Calculated properties

the second transition state in the aqueous cleavage of the Si-N bond of Si(NH2)3-NHSiH3 (a cluster model of silicon nitride) by HF with HCl (3 further explicit waters, etchant at 1 mol/L, its parts already together, associative path; at this point: Si-O forms) was studied in ωB97M-V/SMD//B3LYP-D4, where its WBI(Si–N_leaving) equals 0.73, its intrinsic atomic orbital partial charge on the central silicon atom equals 1.78 e, its IAO partial charge of the leaving nitrogen atom equals -1.20 e and its Si-O Wiberg bond order (forming bond) equals 0.14.